When gallium and vanadium co-doped Hf$_{0.5}$Zr$_{0.5}$O$_{2}$, monoclinic P21/c polymorph, 9.38% and 9.38% of cation sites respectively (zero stress, one Hf$_{13}$Zr$_{13}$Ga$_{3}$V$_{3}$O$_{64}$ special quasirandom structure (SQS)) is calculated with r²SCAN+rVV10 (remark: not checked against measurements), the average ion-clamped dielectric constant ε$_{∞}$ is 4.95.

We ran LDA on tetragonal (P42/nmc) HfO2 with Y on 6.25% of the cation sites and compensating vacancies on 1.56% of the O sites (clamped to the polar phase's (001) plane at -3% biaxial strain, in its own lowest orientation, one quasi-random Hf30Y2O63 cell) (remark: not checked against measurements) and found that its average ion-clamped dielectric constant ε$_{∞}$ is 5.17.